{"compound": "NiCo2S4", "space_group": "Fd-3m", "method": "DFT-r2SCAN", "Fermi-level DOS projected onto Ni 3d orbitals (per eV per Ni atom)": 0.77, "Fermi-level DOS projected onto Co 3d orbitals (per eV per Co atom)": 0.44, "Fermi-level DOS projected onto S 3p orbitals (per eV per S atom)": 0.29}
{"compound": "VCoGa", "space_group": "P63/mmc", "method": "DFT-r2SCAN", "Fermi-level DOS projected onto V 3d orbitals (per eV per V atom)": 0.95, "Fermi-level DOS projected onto Co 3d orbitals (per eV per Co atom)": 0.66, "Fermi-level DOS projected onto Ga 4s orbitals (per eV per Ga atom)": 0.005, "Fermi-level DOS projected onto Ga 4p orbitals (per eV per Ga atom)": 0.13}
{"compound": "LaPdGe", "space_group": "P-6m2", "method": "DFT-r2SCAN", "Fermi-level DOS projected onto La 5d orbitals (per eV per La atom)": 0.36, "Fermi-level DOS projected onto La 4f orbitals (per eV per La atom)": 0.067, "Fermi-level DOS projected onto Pd 4d orbitals (per eV per Pd atom)": 0.19, "Fermi-level DOS projected onto Ge 4s orbitals (per eV per Ge atom)": 0.009, "Fermi-level DOS projected onto Ge 4p orbitals (per eV per Ge atom)": 0.44}
{"compound": "La2ScNi2", "space_group": "P4/mbm", "method": "DFT-r2SCAN", "Fermi-level DOS projected onto La 5d orbitals (per eV per La atom)": 1.16, "Fermi-level DOS projected onto La 4f orbitals (per eV per La atom)": 0.13, "Fermi-level DOS projected onto Sc 3d orbitals (per eV per Sc atom)": 1.25, "Fermi-level DOS projected onto Ni 3d orbitals (per eV per Ni atom)": 0.33}
{"compound": "Co3CrN4", "space_group": "I-42m", "method": "DFT-r2SCAN", "Fermi-level DOS projected onto Co 3d orbitals (per eV per Co atom)": 0.40, "Fermi-level DOS projected onto Cr 3d orbitals (per eV per Cr atom)": 0.41, "Fermi-level DOS projected onto N 2p orbitals (per eV per N atom)": 0.14}
{"compound": "La2YBi3", "space_group": "P-3m1", "method": "r²SCAN+rVV10", "Fermi-level DOS projected onto La 5d orbitals (per eV per La atom)": 0.11, "Fermi-level DOS projected onto La 4f orbitals (per eV per La atom)": 0.027, "Fermi-level DOS projected onto Y 4d orbitals (per eV per Y atom)": 0.091, "Fermi-level DOS projected onto Bi 6s orbitals (per eV per Bi atom)": 0.00, "Fermi-level DOS projected onto Bi 6p orbitals (per eV per Bi atom)": 0.073}
{"compound": "V6Mo3Cr", "space_group": "P21/m", "method": "DFT-r2SCAN", "Fermi-level DOS projected onto V 3d orbitals (per eV per V atom)": 0.90, "Fermi-level DOS projected onto Mo 4d orbitals (per eV per Mo atom)": 0.45, "Fermi-level DOS projected onto Cr 3d orbitals (per eV per Cr atom)": 0.84}
{"compound": "CrSi (chromium monosilicide)", "space_group": "P4/nmm", "method": "DFT-r2SCAN", "Fermi-level DOS projected onto Cr 3d orbitals (per eV per Cr atom)": 0.51, "Fermi-level DOS projected onto Si 3p orbitals (per eV per Si atom)": 0.054}